We ran PBEsol+DMFT on TiRh<sub>3</sub>In<sub>2</sub> [P4/mmm] and found that its largest lasting magnetic moment of any d shell in the paramagnetic regime is 0.074 μB, its maximum short-time (τ = 0) d-shell moment is 1.522 μB and its mass enhancement m*/m is 1.123.
We ran PBEsol+DMFT on TiTaN [P4/nmm] and found that its largest lasting magnetic moment of any d shell in the paramagnetic regime is 0.079 μB, its maximum short-time (τ = 0) d-shell moment is 1.458 μB and its mass enhancement m*/m is 1.065.
We ran PBEsol+DMFT on NiZnSi [Pmmm] and found that its largest lasting magnetic moment of any d shell in the paramagnetic regime is 0.041 μB, its maximum short-time (τ = 0) d-shell moment is 0.925 μB and its mass enhancement m*/m is 1.074.
We ran PBEsol+DMFT on VMo2S4 [C2/m] (remark: not the ground state) and found that its largest lasting magnetic moment of any d shell in the paramagnetic regime is 2.566 μB and its maximum short-time (τ = 0) d-shell moment is 2.841 μB.
We ran PBEsol+DMFT on Mo<sub>2</sub>GaC [P-6m2] and found that its largest lasting magnetic moment of any d shell in the paramagnetic regime is 0.106 μB, its maximum short-time (τ = 0) d-shell moment is 1.752 μB and its mass enhancement m*/m is 1.131.
We ran PBEsol+DMFT on HfZrTi<sub>2</sub>N<sub>4</sub> [Cmmm] and found that its largest lasting magnetic moment of any d shell in the paramagnetic regime is 0.173 μB, its maximum short-time (τ = 0) d-shell moment is 1.456 μB and its mass enhancement m*/m is 1.203.
When RhPtAl<sub>2</sub> [I4/mmm] is calculated with PBEsol+DMFT, the largest lasting magnetic moment of any d shell in the paramagnetic regime is 0.040 μB, the maximum short-time (τ = 0) d-shell moment is 1.109 μB and the mass enhancement m*/m is 1.039.
When TaTiMoS<sub>6</sub> [P3m1] is calculated with PBEsol+DMFT, the largest lasting magnetic moment of any d shell in the paramagnetic regime is 0.047 μB, the maximum short-time (τ = 0) d-shell moment is 1.755 μB and the mass enhancement m*/m is 1.012.